Calculated properties

At the HSE06-D3(BJ)//r2SCAN+rVV10 level, the reaction Si2H6(g) → Si2H5* + H* (dissociative adsorption) at the two atoms of one dimer (bare Si and bare Si) on adsorbate-free Si(001)-(2×1) with one C atom immediately below the reaction site (slab model with a 2.36 nm² lateral cell) (remark: r2SCAN+rVV10 missed its lab check on barriers) shows an activation barrier (from the adsorbed state) of 0.16 eV, a transition-state energy (relative to the separated reactants) of -0.63 eV, a reverse barrier of 2.09 eV and an overall barrier (largest rise from any state to a later one) of 0.16 eV. At the DFT (r2SCAN) level, interstitial H near the strained-Si<sub>0.5</sub>Ge<sub>0.5</sub>/Si(001) interface (pseudomorphic) (interface 1, 1.4 Å deep in Si, 2 bonded Si neighbours when charged +1, 1 when charged -1) (remark: one site in one model; the same calculation in HSE06 missed its lab check) shows a transition level above valence band of Si0.5Ge0.5 (+1/-1) of 0.01 eV. At the r2SCAN + T-matrix and Boltzmann transport level, an Al<sub>Ge</sub> center in rutile GeO<sub>2</sub> (direction-averaged, q = -1, n<sub>def</sub> = 1e20 cm⁻³, carrier-phonon scattering not included) (remark: this method missed its lab check on dopants that give free carriers) shows a lattice thermal conductivity at 300 K (with only the defect's mass change) of 50.3 W/(m K). At the RPBE//rev-vdW-DF2 level, BN surface species on a NiSi<sub>2</sub>(111) slab with silicon termination (remark: the same calculation in rev-vdW-DF2 missed its lab check) shows a formation energy (against BH3(g), NH3(g) and H2(g)) of 0.42 eV. At the LAK on r2SCAN geometries level, a Zn atom (bonded to 4 O; 3.66 Å from the defect) at an O vacancy holding one H (charge +1; as H on metal; the missing O was bonded to 4 Zn; nearest metals Zn at 2.0 Å, Zn at 2.1 Å, Zn at 2.2 Å, Zn at 2.6 Å and Zn at 3.6 Å) in amorphous In-Zn oxide (In:Zn = 1:5) (remark: such values missed their lab check; a learned potential made the glass; includes a lasting rearrangement of the glass) shows a quadrupole coupling C_Q of ⁶⁷Zn of 24.3 MHz. At the B2GP-PLYP-D3(BJ)//ωB97X-D3(BJ) level, the gas-phase dissociation In(vinyl)2 → In(vinyl) + C2H3 (remark: not checked against measurements) shows a bond dissociation energy at 0 K of 1.36 eV. According to r2SCAN on r2SCAN+rVV10 geometries, a surface O atom (bonded to Hf, and to Hf of the adsorbate; accepting an H bond from O; level with the adsorbate-free surface's top heavy atom) beside the adsorbed product of the step O-Hf(NMe2)3* + H2O → O-Hf(NMe2)2(OH)* + HNMe2 (earlier: Hf(NMe2)4 binds at O-H and loses NMe2 as HNMe2) on hydroxylated monoclinic HfO2(-111), with 2.3 terminal OH and 2.3 bridging OH per nm² (coverage 0.76 per nm²) (remark: the product may have lower forms) has a Bader charge of O (ground state) of -1.25 e and a Bader charge of O (with the core hole, counting its charge) of -0.75 e. According to LAK on r2SCAN geometries, an O vacancy (charge +1; the missing O was bonded to 1 Ga and 3 Zn; nearest metals Ga at 1.8 Å, Zn at 1.9 Å, Zn at 2.1 Å, Zn at 2.6 Å and Ga at 3.1 Å) in amorphous oxide with a metal composition of In:Ga:Zn = 1:3:6 (remark: not checked against measurements; a learned potential made the glass; this form is never the stable one in HSE06) has a standard deviation of the whole ESR pattern from In, Ga and H hyperfine splittings of 23.9 mT, a standard deviation of the whole ESR pattern from In, Ga and H hyperfine splittings (without the nucleus that adds most) of 9.8 mT and a participation ratio of the spin (as a share of a cell of about 150 atoms) of 0.067. According to B3LYP-D4/C-PCM, the second intermediate in the aqueous cleavage of the Ge-H bond of GeF3-H by HF (3 further explicit waters, etchant at 1 mol/L, associative path; at this point: adduct) has a Ge-H distance (bond to the leaving group) of 1.527 Å, a Ge-O distance (new bond) of 2.157 Å and an angle between the new bond and the bond to the leaving group of 87 degrees. According to DFT (r2SCAN), a Ga atom (bonded to 4 O at 1.82 to 1.87 Å) (the higher in coupling of 2 such) in amorphous oxide with a metal composition of In:Ga:Zn = 1:2:1 (quenched structure 4, no defects) (remark: such values missed their lab check; a learned potential made the glass) has a quadrupole coupling C_Q of ⁷¹Ga of 11.8 MHz and a field-gradient asymmetry η of 0.64. At the r2SCAN + defect scattering theory level, a Pt<sub>Si</sub> center in Si<sub>2</sub>V [P6<sub>2</sub>22, #180] (remark: not checked against measurements; only the initial slope, as a whole at.% may add far less) shows a residual resistivity in the dilute limit (averaged over directions) of 69.6 μΩ cm per at.%, a residual resistivity in the dilute limit (along a) of 81.1 μΩ cm per at.% and a residual resistivity in the dilute limit (along c) of 46.6 μΩ cm per at.%. According to r2SCAN-D4//ωB97X-D3(BJ), the gas-phase dissociative electron attachment e⁻ + MoOS2 → MoS2⁻ + O (remark: not checked against measurements) has a thermochemical threshold energy at 0 K of 3.49 eV. At the RPBE//PBE0-D3(BJ) level, the gas-phase reaction Nb((CH3)3CN)(N(CH3)2)3 → Nb(CH3C(CH3)N)(N(CH3)2)3 + CH3 (remark: not checked against measurements) shows a reaction enthalpy at 298 K of 216.9 kJ/mol. According to DFT (PBEsol), polar orthorhombic (Pca21) Hf0.25Zr0.75O2 with Ce on 6.25% of the cation sites (stress-free, one quasi-random Zr23Hf7Ce2O64 cell, uniform polarization reversal through the tetragonal structure) (remark: the same calculation in r2SCAN+rVV10 missed its lab check; real films switch at far lower fields) has an intrinsic coercive field from the path's steepest slope (forward) of 10.0 MV/cm and an intrinsic coercive field from the path's steepest slope (backward) of 9.7 MV/cm. At the r2SCAN + transition-state theory with r2SCAN vibrations level, the Al adatom on Al-terminated I4/mmm Al4Ca(101) (ideal cut, lowest-energy termination) (remark: this method missed its lab check on pure metals' adatoms; this ideal face wouldn't be stable in equilibrium) shows a log10 of the defect's own diffusion coefficient in cm²/s at 300 °C (across [010]) of -9.4. At the hybrid DFT (HSE06) level, incorporated water (one molecule, as H2O or two hydroxyls) in low-density InGaZnO<sub>4</sub> glass (ρ = 5.53 g·cm⁻³) (at a site beside a void where it rests at charge 0 as two hydroxyls, with O bonded to In at 2.14 Å, In at 2.21 Å, In at 2.26 Å, and O bonded to In at 2.14 Å, In at 2.20 Å, Fermi level at the conduction band minimum, against water vapour) (remark: a learned potential made the glass; not checked against measurements, and a related check on crystals missed; without dispersion; one site in one model) shows a formation energy (charge 0) of -1.28 eV.